Computed values

We ran RPBE//rev-vdW-DF2 on the reaction Ru(C2H5)(Cp)* → Ru(Cp)* + C2H5* on Ru(0001) (remark: this method puts whole depositions too far uphill) and found that its energy change of the surface reaction, each species adsorbed on its own is -0.72 eV.
When the reaction [C2F3O2]* + Hf(NMe2)4 → NMe2* + [C2F3O2]Hf(NMe2)3 (Hf(NMe2)4 = tetrakis(dimethylamido)hafnium) at a full inhibitor layer of CF3COOH (bound by CF3COOH + OH* → C2O2F3* + H2O; 3.4 per nm²), less one molecule per cell, on a-SiO2 with a surface OH coverage of 4.1 per nm² (1.45 nm² cell) is calculated with r²SCAN+rVV10 (remark: not checked against measurements; one patch of a glass that a learned potential made; the slab has a lower form), the final-state energy with products adsorbed, relative to reactants at infinite separation is -1.32 eV.
When the reaction Et* + H* → C2H6 (ligand's removal by adsorbed hydrogen; following C2H6 → Et* + H*) on adsorbate-free Rh(111) (0.99 nm² cell) is calculated with rev-vdW-DF2//r²SCAN+rVV10 (remark: not checked against measurements; its electronic state is in doubt; r2SCAN+rVV10's magnetism here may be an artefact), the ΔE_rxn (separated products) is 0.20 eV, the reaction energy, final state = products on the surface before desorption is -0.07 eV and the desorption energy of the gas-phase product is 0.27 eV.
When the reaction C4H10O3P* + H2 → BuPO3H2 + H* at a full inhibitor layer of butylphosphonic acid (bound by BuPO3H2 + OH* → PC4H10O3* + H2O; 5.4 per nm²) on a-Al2O3 with a surface OH coverage of 7.2 per nm² (1.11 nm² cell) is calculated with HSE06-D3(BJ)//r²SCAN+rVV10 (remark: r2SCAN+rVV10 missed its lab check on layers' densities and losses; one patch of a glass that a learned potential made; the reference surface relaxed to a lower form; the slab has a lower form), the final-state energy with products adsorbed, relative to reactants at infinite separation is 1.60 eV.
We ran rev-vdW-DF2 on BH2OH* dissociation into BH2* and OH* on W(110) (remark: not checked against measurements) and found that its energy change of the surface reaction, each species adsorbed on its own is -0.18 eV.
We ran rev-vdW-DF2//r²SCAN+rVV10 on the reaction HfCp2Cl2 → Hf(C5H5)2Cl* + Cl* (HfCp2Cl2 = dichlorobis(cyclopentadienyl)hafnium) on clean molybdenum (110) surface (1.12 nm² cell) (remark: not checked against measurements) and found that its final-state energy with products adsorbed, relative to reactants at infinite separation is -2.25 eV.
We ran rev-vdW-DF2//r²SCAN+rVV10 on the etch step (*Si)GeH2F → *SiH + GeHF(g) (GeHF leaving) on Si(111), with one H on each top Si atom (1.15 nm² cell) (remark: r2SCAN+rVV10 missed its lab check on desorption; other bonds change too) and found that its reaction energy including product desorption is 1.33 eV.
We ran r²SCAN+rVV10//rev-vdW-DF2 on the reaction Ti(NH3)Cp2* → TiCp2* + NH3* on N/Ti-terminated TiN(100) (remark: this method puts whole depositions too far uphill) and found that its energy change of the surface reaction, each species adsorbed on its own is -0.08 eV.
When Al(C2H5)F2* → AlF2* + C2H5* on Al/Ni-terminated NiAl(110) is calculated with optB88-vdW//rev-vdW-DF2 (remark: this method puts whole depositions too far uphill), the energy change of the surface reaction, each species adsorbed on its own is 0.69 eV.
We ran rev-vdW-DF2 on the reaction Mo((CH3)3CN)(N(CH3)2)* → Mo(N(CH3)2)* + (CH3)3CN* on Si-terminated hexagonal MoSi2(10-11) (remark: this method puts whole depositions too far uphill) and found that its energy change of the surface reaction, each species adsorbed on its own is -0.40 eV.
When the surface reaction BO(ads) → B(ads) + O(ads) on Si-terminated TaSi2(10-12) is calculated with rev-vdW-DF2 (remark: not checked against measurements; the surface itself rearranges), the energy change of the surface reaction, each species adsorbed on its own is -0.63 eV.
We ran rev-vdW-DF2 on Si(CH3)2(CHCH2)* dissociation into Si(CH3)2* and CH2CH* on Cu(111) (remark: not checked against measurements) and found that its energy change of the surface reaction, each species adsorbed on its own is 0.92 eV.
When SiI2CH2CHCH2* → SiICH2CHCH2* + I* on the Si-terminated NiSi2(111) surface is calculated with RPBE//rev-vdW-DF2 (remark: not checked against measurements), the energy change of the surface reaction, each species adsorbed on its own is -0.37 eV.
We ran ωB97M-V//r²SCAN+rVV10 on the reaction Ru(chd)(CO)3 → RuC9H8O3* (in which its C bonds to the surface's O; Ru(chd)(CO)3 = tricarbonyl(1,3-cyclohexadiene)ruthenium) on hydroxylated monoclinic ZrO2 (-111) surface with a bridging OH density of 4.5 nm⁻² (1.33 nm² cell) (remark: not checked against measurements) and found that its final-state energy with products adsorbed, relative to reactants at infinite separation is -0.39 eV.
When AlClF* dissociation to AlF* + Cl* on the RhAl(110) surface exposing both Al and Rh is calculated with rev-vdW-DF2 (remark: this method puts whole depositions too far uphill), the energy change of the surface reaction, each species adsorbed on its own is 0.03 eV.
When CH3N(C)CH3* dissociation to CH3N(C)CH2* + H* on the CoAl(110) surface exposing both Al and Co is calculated with rev-vdW-DF2 (remark: not checked against measurements), the energy change of the surface reaction, each species adsorbed on its own is 0.31 eV.
When SiH3SiH2SiH2* → SiH2SiH2* + SiH3* over the Si-terminated (011) facet of RhSi (MnP-type structure, b < a < c) is calculated with RPBE//rev-vdW-DF2 (remark: not checked against measurements), the energy change of the surface reaction, each species adsorbed on its own is -0.84 eV.
We ran HSE06-D3(BJ)//r²SCAN+rVV10 on the reaction C2H5* + H* → C2H6(g) (recombinative desorption) at two neighbouring top atoms (Ga-C2H5 and Ga-H) on H/GaN(0001), with the reaction site excluded from the H coverage (H on three top atoms in four, 1.05 nm² cell) (remark: not checked against measurements) and found that its ΔE_rxn (separated products) is 2.37 eV, its reaction energy, final state = products on the surface before desorption is 2.01 eV and its desorption energy of the gas-phase product is 0.36 eV.
When the reaction Cl* + H* → HCl(g) (recombinative desorption) at neighbouring atoms of two dimers in one row (Ge-Cl and Ge-H) on otherwise clean Si(001)-2×1, with its top two layers of Ge (2.36 nm² cell) is calculated with rev-vdW-DF2//r²SCAN+rVV10 (remark: not checked against measurements; a state with two lone dangling bonds may have a lower, spin-polarized form), the ΔE_rxn (separated products) is 1.41 eV, the reaction energy, final state = products on the surface before desorption is 1.05 eV and the desorption energy of the gas-phase product is 0.36 eV.
When the reaction OH* + aniline → NHPh* + H2O on a-WO3 with 4.1 OH/nm² (W native oxide model) (1.46 nm² cell) is calculated with optB88-vdW//r²SCAN+rVV10 (remark: not checked against measurements; one patch of a glass that a learned potential made), the ΔE_r for non-interacting reactants going to non-interacting products is -0.13 eV and the overall energy change from isolated reactants to isolated products (with annealing of the surface) is -0.23 eV.
We ran RPBE//r²SCAN+rVV10 on the reaction NH2* → NH* + H* (decomposition of an adsorbed fragment; the group's H moves to a surface Si atom that is two bonds from its site) at two neighbouring atoms of a step's edge (Si-NH2 and bare Si) on otherwise H-covered 4H-SiC(000-1) with bilayer steps (2.62 nm² cell) (remark: not checked against measurements) and found that its reaction energy is 0.97 eV.
We ran optB88-vdW//rev-vdW-DF2 on the loss of one H atom from adsorbed CH3CC(O)CCHCHC to the Ir(111) surface, leaving CH2CC(O)CCHCHC* and H* (remark: not checked against measurements) and found that its energy change of the surface reaction, each species adsorbed on its own is -0.30 eV.
When the reaction Si (adatom) + In (top layer) → Si (top layer) + In (adatom) (an adatom's exchange into the top layer) on clean InAs(110) surface (1.57 nm² cell) is calculated with r²SCAN+rVV10 (remark: not checked against measurements), the reaction energy is -1.04 eV.
When the reaction Ru(Me-amd)(CO)2* → Ru(CO)2* + Me-amd* on Ru/Si-terminated CsCl-type RuSi(110) (Me-amd: N,N'-dimethylacetamidinate) is calculated with optB88-vdW//rev-vdW-DF2 (remark: this method puts whole depositions too far uphill), the energy change of the surface reaction, each species adsorbed on its own is 0.18 eV.
When *CH2C(CH)O + *O → *CH2C(C)O + *OH on Pt(111) is calculated with rev-vdW-DF2 (remark: not checked against measurements), the energy change of the surface reaction, each species adsorbed on its own is -0.02 eV.
We ran RPBE//rev-vdW-DF2 on the carbon-depositing step CH2C* → CH2* + C* on mixed aluminum/scandium-terminated Al3Sc(111) (remark: not checked against measurements; an adsorbed atom has sunk below the surface) and found that its energy change of the surface reaction, each species adsorbed on its own is -0.26 eV.
When the reaction SiH4* → SiH3* + H* on Si-terminated NbSi2(10-12) is calculated with rev-vdW-DF2 (remark: not checked against measurements), the energy change of the surface reaction, each species adsorbed on its own is -0.51 eV.
We ran ωB97M-V//r²SCAN+rVV10 on the reaction [C4H10O3Si]H* + HfCl4 → [C4H10O3Si]HfCl3* + HCl at a full inhibitor layer of butyltrihydroxysilane (bound by Si(nBu)(OH)3 + NH2* → SiC4H11O3* + NH3; 3.4 per nm²), less one molecule per cell, on NH2/NH-terminated amorphous Si3N4 (4.3 NH2/nm², 4.3 NH/nm²) (1.16 nm² cell) (remark: not checked against measurements; its edge-sharing tetrahedra may be unusually reactive; one patch of a glass that a learned potential made; the reference layer relaxed to a lower form; the slab has a lower form) and found that its final-state energy with products adsorbed, relative to reactants at infinite separation is -0.92 eV and its ΔE_r for non-interacting reactants going to non-interacting products is -0.62 eV.
When the Ta(CH3)* + H* → Ta* + CH4* step on the Al-terminated (110) facet of Al3Ta is calculated with rev-vdW-DF2 (remark: this method puts whole depositions too far uphill), the energy change of the surface reaction, each species adsorbed on its own is -0.05 eV.
When the reaction SiCl* + H* → HCl* + Si* on Si-terminated ZrSi2(021) (axes c < a < b) is calculated with rev-vdW-DF2 (remark: not checked against measurements), the energy change of the surface reaction, each species adsorbed on its own is 1.60 eV.
When the reaction Cl(g) + H* → HCl(g) (abstraction by a radical) at a surface Si atom on H-covered Si(001)-2×1 (2.36 nm² cell) is calculated with r²SCAN+rVV10 (remark: not checked against measurements; the path is probably at a poor site), the energy change on going from the separated reactants to the separated products is -1.10 eV, the E_rxn with the gaseous product still adsorbed, relative to the separated reactants is -1.32 eV and the desorption energy of the gas-phase product is 0.22 eV.
When the reaction O-[C5H13O2Si]* + MoO2Cl2 → O-MoO2Cl* + [C5H13O2Si]Cl at a full inhibitor layer of trimethoxy(propyl)silane (bound by Si(nPr)(OMe)3 + H* → SiC5H13O2* + CH4O; 1.6 per nm²), less one molecule per cell, on a-Ta2O5 with a surface OH coverage of 4.7 per nm² (1.27 nm² cell) is calculated with r²SCAN+rVV10 (remark: not checked against measurements; one patch of a glass that a learned potential made; the slab has a lower form), the final-state energy with products adsorbed, relative to reactants at infinite separation is -0.25 eV.